Al5P4As (I-4m2) by mTASK (remark: doubtful) → mean electron mass 0.34 electron masses
Mg2Zn4S5Te (P3) by r2SCAN+SOC → mean electron mass 0.20 electron masses
Y3Si2N3O4 (I-4m2) by r2SCAN+D3(BJ)-ATM → mean electron mass 0.45 electron masses
yttrium(III) selenide (Y2Se3) (C2/m) by HSE06 (remark: doubtful) → mean electron mass 0.39 electron masses
Ge2BiInTe5 (Cm) by r2SCAN → mean electron mass 0.20 electron masses
PbSiS4 (I-4) by PBEsol → mean electron mass 0.59 electron masses
CsTlTe (P3m1) by AK13 (remark: doubtful) → mean electron mass 1.62 electron masses
magnesium zinc mercury chloride (MgZnHgCl6) (Cm) by HSE06+D3(BJ) → mean electron mass 0.54 electron masses
sodium thallium indium chloride (NaTlIn2Cl4) (P2/m) by vdW-DF2 → mean electron mass 0.57 electron masses
RbBrF2 (P63/mmc) by r2SCAN → mean electron mass 1.14 electron masses
aluminum gallium selenide (AlGa3Se4) (C2) by r2SCAN → mean electron mass 0.25 electron masses
La2Sr2S3OCl2 (Pm) by r2SCAN (remark: doubtful) → mean electron mass 2.22 electron masses
tin zinc telluride (SnZnTe2) (P3m1) by r2SCAN+rVV10 → mean electron mass 0.30 electron masses
zinc gallium indium oxide (Zn2Ga3InO8) (R-3m) by PBEsol → mean electron mass 0.22 electron masses
TlGeSbBr6 (P312) by r2SCAN (remark: doubtful) → mean electron mass 0.45 electron masses
HfSn2S5Se (P3m1) by r2SCAN+D3(BJ) → mean electron mass 0.51 electron masses